DFT results

AMSET (on r2SCAN's bands) gives ScGaO3 [P63cm] a mobility of electrons in the photodiode of 153.7 cm²/(V s) and a mobility of holes in the photodiode of 12.4 cm²/(V s).
r²SCAN gives Bi2MnSe4 [C2/m] a net moment of 0.00 μB per atom.
r2SCAN+rVV10 predicts that the (021) surface of Ba2MgSi2O7 [C2/c] has a surface energy of 1.06 J/m².
r2SCAN+U, with HSE06's ε∞ gives triclinic CaLaFeSbO₆ [P1] a highest vibration at Γ, with the longitudinal shift of 703 cm⁻¹ and a polar coupling factor 1/ε∞ − 1/ε0 of 0.1918.
r²SCAN gives cubic Hf₂MoPd [Fm3̄m] a density of 13.02 g/cm³, an energy above competing phases of 46 meV/atom, a cohesive energy of 6.02 eV/atom and a states at Fermi level of 0.39 per eV per atom.
r2SCAN+DMFT at 600 K with J = 1.2 eV, no U on the anions and a fixed double counting predicts that antiperovskite Fe₃RhN (j: 1.2, double counting: fixed, bands: r2scan, kelvin: 600, wavelength: 5000) has a paramagnet's gap in DMFT's optics of 0.0 eV, a reflectance at 5000 nm by DMFT of 85 %, an absorption coefficient at 5000 nm by DMFT of 29.7 per μm, a weight of the conductivity under 0.5 eV by DMFT, as a share of the bands' of 58 %, a solar absorptance of a metal's flat surface by DMFT of 35 % and a daylight transmittance of a metal's 10 nm film by DMFT of 28 %.
DD-r2SCANH with spin-orbit coupling predicts that triclinic Sn₄TeS₃ [P1̄] has an excess of the least direct gap over the band gap by DD-r2SCANH of 0.19 eV.
r2SCAN, for the best-conducting or the mean polarisation predicts that Nd6Zn5 [Immm] (remark: above a zero of ε1 at 1.44 eV that is too damped to count) has an energy of the lowest plasmon for the best-conducting or the mean polarisation of 12.11 eV.
the bands' velocities (r2SCAN, with PBEsol's spin-orbit correction) gives orthorhombic Y₂HfN₂ [Immm] a plasma energy in r2SCAN, with any correction for spin-orbit coupling of 4.32 eV.
TASK gives orthorhombic Ag₂GeTeS₂ [Cmc2₁] a calculated excess of the least direct gap over the band gap in TASK of 0.00 eV.
r2SCAN+U predicts that triclinic LuV₂O₆ [P1̄] has a density of 5.89 g/cm³ and an energy above competing phases of 65 meV/atom.
Experiment gives LiMgAlH6 (P321) a formation enthalpy of -186.4 kJ/mol. r²SCAN predicts that trigonal LiMgAlH₆ [P321] has an energy of formation of -0.25 eV per atom.
r²SCAN gives a trigonal Co₇Ni₂(21̄1̄2) slab [P3̄1m] a surface energy of 2.54 J/m².
HSE06 with spin-orbit coupling gives monoclinic GeAsTe [C2/m] an inversion energy by HSE06 (negative if inverted) of -0.67 eV, a band gap by HSE06 with spin-orbit coupling of 0.00 eV and a topological band gap by HSE06 of 0.00 eV.
r2SCAN+U+rVV10 gives triclinic Fe₇Ge₅O₁₈ [P1] a shear modulus of 67 GPa and a Young's modulus of 182 GPa.
HSE gives double perovskite Ba2MgWO6 [Fm-3m] (temperature: 300) a lattice thermal conductivity in its best direction at 300 K by the Boltzmann equation in HSE06 of 6.59 W/(m K), a mean lattice thermal conductivity with one isotope of each element at 300 K by the Boltzmann equation in HSE06 of 6.64 W/(m K), a share of the heat-carrying phonons' scattering that is by four-phonon collisions at 300 K by the Boltzmann equation in HSE06 of 7.0 %, a free path beyond which half of the heat is carried at 300 K by the Boltzmann equation in HSE06 of 29.9 nm, a lattice thermal conductivity along a at 300 K by the Boltzmann equation in HSE06 of 6.59 W/(m K) and a lattice thermal conductivity along b at 300 K by the Boltzmann equation in HSE06 of 6.59 W/(m K).
HSE gives HfV2O6 [P42/mnm] a largest atomic moment of 0.81 μB, a magnetisation of 0.24 T and a lead of parallel spins over the best other order of 8 meV per magnetic atom.
Boltzmann equation in r2SCAN+rVV10, with Cd's mass set to 65.4 gives MgCdSe2 [Pmn21] (temperature: 300, mass of: Cd, mass: 65.4) a mean lattice thermal conductivity at 300 K by the Boltzmann equation in r2SCAN, with one element's mass changed of 6.83 W/(m K), a lattice thermal conductivity in its best direction at 300 K by the Boltzmann equation in r2SCAN, with one element's mass changed of 7.54 W/(m K), a lattice thermal conductivity in its worst direction at 300 K by the Boltzmann equation in r2SCAN, with one element's mass changed of 6.16 W/(m K), a ratio of the best direction's lattice thermal conductivity to the worst's at 300 K by the Boltzmann equation in r2SCAN, with one element's mass changed of 1.23, a mean lattice thermal conductivity with one isotope of each element at 300 K by the Boltzmann equation in r2SCAN, with one element's mass changed of 7.00 W/(m K) and a mean width of the phonons, as a share of their frequency, at 300 K by the Boltzmann equation in r2SCAN, with one element's mass changed of 1.30 %.
r²SCAN gives a monoclinic Mn₃Pd₇(111̄) slab [C2/m] a surface energy of 1.76 J/m².
HSE06+D3 gives monoclinic InBrF₂ [C2/m] a calculated least direct gap of 4.41 eV, a calculated band gap with spin-orbit coupling of 4.18 eV, a density of 4.67 g/cm³ and an energy above competing phases of 64 meV/atom.
r2SCAN, with independent particles gives tetragonal Y₂BiO₂ [I4/mmm] a film's extinction coefficient k at 365 nm of 0.82 and a film's refractive index n at 365 nm of 2.83.
r²SCAN predicts that Co3Zn5 [Cmmm] has a bulk modulus of 136 GPa.
a photodiode's simulation (drift-diffusion, with HSE06's gap and AMSET on r2SCAN's bands) predicts that orthorhombic PbBrCl [Pnma] has a bandwidth-efficiency product of 0.00 GHz and a quantum efficiency at 355 nm of 0.00 %.
HSE predicts that Sb2TeSe2 [R3m] has a calculated band gap of 0.65 eV.
r2SCAN+rVV10 gives orthorhombic Nb₈Fe [Fmmm] a net moment of 0.00 μB per atom.
r²SCAN predicts that rhombohedral Cd₅Se₄S [R3m] has a density of 5.37 g/cm³, an energy above competing phases of 6 meV/atom and a cohesive energy of 2.61 eV/atom.
r2SCAN, from the optical spectrum predicts that Pt5B2 [C2/c] has a plasma energy of the free electrons of 5.15 eV.
r²SCAN predicts that rhombohedral Li₂Ni₂Si [R3̄m] has a net moment of 0.00 μB per atom.
an optimally tuned hybrid with spin-orbit coupling gives tetragonal CuHg₂AlS₄ [I4̄] a calculated band gap of 1.51 eV.
r²SCAN predicts that tetragonal Tl₂HgSnTe₄ [I4̄2m] has a bulk modulus of 23 GPa.
r²SCAN gives monoclinic Ba₂Cu₂O₃ [C2/m] a shear modulus of 18 GPa and a Young's modulus of 48 GPa.
r²SCAN gives orthorhombic Zr₃RhO [Cmcm] a density of 7.76 g/cm³, an energy above competing phases of -8 meV/atom, a cohesive energy of 6.62 eV/atom and a states at Fermi level of 0.46 per eV per atom.